Simulation summary

Crystal	Case	Functional	Remark	Harmonic wavenumber [cm-1]	Harmonic wavenumber with D in place of H [cm-1]
Q³ α-cristobalite SiO2(101) surface (4.9 SiOH nm⁻²)	band of the Si-O stretch of O bonded to Hf and Si (mixed with the Hf-O stretch of O bonded to Hf and Si; one mode per cell) at the reacting site before the step O-HfCl3* + iPrOH → O-HfCl2(OiPr)* + HCl (earlier: HfCl4 binds at O-H and loses Cl as HCl), simulation cell of 1.6 nm²	r2SCAN+rVV10	such values missed their lab check in r2SCAN+rVV10	1030	1032